interstitial N$_{2}$ molecule in amorphous In-Ga-Zn oxide (In:Ga:Zn = 1:3:2), relative to N$_{2}$ gas with E$_{F}$ at the conduction band minimum, for a void-adjacent site whose q = 0 configuration is molecular N$_{2}$ with neither N metal-bound / r²SCAN (remark: a learned potential made the glass; not checked against measurements; without dispersion; one site in one model) / energy of formation for charge state 0 1.15 eV
H-covered Si(001)-2×1, strained by +1.5% in its plane, reaction H* + H* → H2(g) (recombinative desorption; both atoms leave one Si atom) with both atoms from the first of two neighbouring top atoms that aren't dimerised (SiH-H and SiH-H), 2.44 nm² cell / r2SCAN+rVV10 (remark: not checked against measurements) / energy of reaction to the separated products 1.79 eV / reaction energy to the adsorbed products, before desorption 1.93 eV
gaseous MoF2Cl4, name: tetrachlorodifluoromolybdenum / ωB97M-V//ωB97X-D3(BJ) / cation relaxation energy (E$_{relaxed}$ − E$_{neutral}$ geometry) -1.16 eV / energy change of the anion on relaxation from the neutral geometry -0.27 eV
amorphous indium-zinc oxide (5:1 In:Zn), In atom (neighbours O at 2.11, 2.21, 2.22, 2.23 and 2.30 Å; H at 1.87 Å; nearest metal Zn at 3.08 Å; 1.87 Å from the defect) at interstitial H (charge -1; as H on metal; nearest metals In at 1.9 Å, In at 1.9 Å, Zn at 2.8 Å, Zn at 2.9 Å and In at 3.1 Å) / LAK ΔSCF on r2SCAN geometries (remark: not checked against measurements; a learned potential made the glass; usually not the lowest form at this charge; includes a lasting rearrangement of the glass; without the cell's charged background, about 0.2 eV higher per unit of positive charge) / In 3d XPS binding energy shift vs. the mean over In atoms in the defect-free film 0.06 eV